Simulation summary

formula, space group, case, theory, remark, result
Ru3Ir (11-20), P-6m2, d_slab = 6.7 Å, HSE06, -, theoretical band gap 0.00 eV
Ti4TaFe5, P4/mmm, "(110) surface, 6.2 Å film", r2SCAN, doubtful, work function 4.59 eV
Np (100), P4/nmm, d_slab = 4.6 Å, HSE06, -, work function 3.54 eV
CoAlCl6, -, "rhodium dopant on a cobalt site in a sheet, on 1 of 4 sublattice sites", HISS, -, theoretical widest gap near the Fermi level 4.072 eV; theoretical gap between filled and empty levels 4.072 eV
Tl2ZrBr6, R-3, "Pb substituting for Tl, 1 in 8", r2SCAN+rVV10, -, net spin moment of the cell 1 μB; largest spin moment on one atom 0.180 μB
NaYP2S6, P-1, "neutral P-on-S antisite (site 5 of 6), 40-atom cell", r2SCAN, -, net spin moment of the cell 1 μB; largest spin moment on one atom 0.343 μB
RuRh8, -, "(100)-cut slab, film thickness ~8 Å, {110}-oriented with respect to the parent cubic axes, Co in place of the outermost Rh", r2SCAN, -, work function 4.54 eV
Pb2CdS3, Cmcm, "(001) surface, 8.7 Å film", MS1, -, electron affinity 3.33 eV